Q: What does r2SCAN meta-GGA give for the (010) TmNiGa4 surface (Cmcm) (a half layer of Ga termination above Ga)?
A: The outer atoms move out from slab middle (Ga) is -0.18 Å.

Q: What does r2SCAN+rVV10 give for the (102) surface of Ag2CdSnS4 (I-42m) (ending in Ag2CdSnS4 over Ag2CdSnS4)?
A: The outer atoms move out from slab middle (Cd) is -0.50 Å and the outer atoms move out from slab middle (Sn) is -0.70 Å.

Q: What does r2SCAN meta-GGA give for the (010) Sr2LaPtO6 surface (P2_1/c) (O termination above O and Sr)?
A: The outer atoms move out from slab middle (O) is -0.48 Å.

Task: estimate the r2SCAN meta-GGA result for the (0001) WC-type ZrSe surface (a half layer of Se termination above Zr).
Answer: outer atoms move out from slab middle (Se) -0.06 Å

Task: estimate the r2SCAN meta-GGA result for the (111) PuIn3 surface (Pm-3m) (PuIn3 termination above PuIn3).
Answer: outer atoms move out from slab middle (In) 0.04 Å and outer atoms move out from slab middle (Pu) 0.02 Å

Task: estimate the r2SCAN meta-GGA result for the (100) SrVN2 surface (P2_1/c) (Sr termination above N).
Answer: outer atoms move out from slab middle (Sr) -0.09 Å

Q: What does r2SCAN meta-GGA give for the (101) SrZnF4 surface (I4_1/a) (SrF termination above F)?
A: The outer atoms move out from slab middle (F) is 0.20 Å and the outer atoms move out from slab middle (Sr) is -0.25 Å.

Task: estimate the r2SCAN meta-GGA result for the (112) surface of Sc2Mg2PtAuZn2 (P-4m2) (ending in Sc2Mg2PtAuZn2 over Sc2Mg2PtAuZn2).
Answer: outer atoms move out from slab middle (Mg) 0.07 Å, outer atoms move out from slab middle (Pt) -0.23 Å and outer atoms move out from slab middle (Au) -0.18 Å

Q: What does r2SCAN meta-GGA give for the (110) YBi12O20 surface (I23) (Bi termination above 2 O)?
A: The outer atoms move out from slab middle (Bi) is 0.00 Å.

Task: estimate the r2SCAN meta-GGA result for the (130) Pt3Pb2Se2 surface (Cmcm) (Se (out of Pt2Se) termination above Pt, Pb, 2 Pt (out of Pt2Se) and Se).
Answer: outer atoms move out from slab middle (Se) -0.31 Å

Task: estimate the r2SCAN+rVV10 result for the (1-10) surface of C21H13CdNO4 (P-1) (ending in O (out of O2H) over 2 H, CH, OH (out of O2H) and H).
Answer: outer atoms move out from slab middle (O) -0.47 Å

Q: What does r2SCAN+U give for the (01-11) Fe2ScF9 surface (P-3m1) (a half layer of F termination above Fe2ScF6)?
A: The outer atoms move out from slab middle (F) is -0.03 Å.

Task: estimate the r2SCAN+U result for the (100) BaNiF4 surface (Cmc2_1) (a half layer of BaNiF4 termination above BaNiF4).
Answer: outer atoms move out from slab middle (Ni) -0.21 Å and outer atoms move out from slab middle (Ba) -0.11 Å

Q: What does r2SCAN meta-GGA give for the (010) Ca3SiN3F surface (C2/c) (2 Ca termination above 2 N)?
A: The outer atoms move out from slab middle (Ca) is -0.28 Å.

Q: What does r2SCAN meta-GGA give for the (001) Zr2ZnN surface (Cmcm) (Zr2ZnN termination above Zr2ZnN)?
A: The outer atoms move out from slab middle (Zn) is -0.05 Å and the outer atoms move out from slab middle (N) is 0.12 Å.

Task: estimate the r2SCAN meta-GGA result for the (21-34) surface of Gd3YO6 (R-3) (ending in GdO2 over Gd).
Answer: outer atoms move out from slab middle (O) -0.11 Å and outer atoms move out from slab middle (Gd) -0.23 Å